With a mean-field microkinetic model on RPBE//rev-vdW-DF2 (worse than guessing on published processes), we obtain for Ru growth on Ru(10-11) by thermal ALD, half-cycle A: Ru(chd)(CO)₃, half-cycle B: O₃ (doses: 10 Pa for 2 s then 100 Pa for 10 s, with 5 s purges, chd: 1,3-cyclohexadiene) (remark: this model missed its lab check; the precursor already loosens a ligand as it lands; the model has no sink for the precursor's carbon, so any that stays limits growth; saturation is unsure, as dense layers rebuild the surface; unlimited, CVD-like growth from an endless supply of gas, with solid C favoured) a net Ru atom uptake per ALD cycle at 400 °C of 680 atoms/nm².